We ran HSE06 ΔSCF on r2SCAN+rVV10 geometries on a surface Hf atom (bonded to 6 O, and to C of the adsorbate; 0.8 Å below the adsorbate-free surface's top heavy atom) beside reacted AlMe3 (split into C2H6Al (on Hf and O) and CH3 (on Hf)) on clean m-HfO₂(001) (adsorbed at an areal density of 0.95/nm²) (remark: its lab check passed, but had no case like this; the surface is metastable, as it has a lower form; its calibration, in a metal, may not carry over; other products may be lower; less sure for a transition metal in a compound) and found that its core-level Hf 4f7/2 binding energy (from the vacuum level of the adsorbate-free surface, calibrated to one measured line) is 22.17 eV.